Er-doped polar orthorhombic ZrO2 (Pca2₁) with Er on 6.25% of cation sites and charge-compensating vacancies on 1.56% of O sites (polar-phase (001) in-plane lattice, ε_∥ = 0%, this phase in its lowest-energy epitaxial orientation, single quasirandom Zr30Er2O63 supercell) was studied in r²SCAN+rVV10, where its mean Bader net atomic charge on erbium equals 2.20 e, its mean Bader net atomic charge on zirconium equals 2.69 e and its mean Bader net atomic charge on oxygen equals -1.35 e.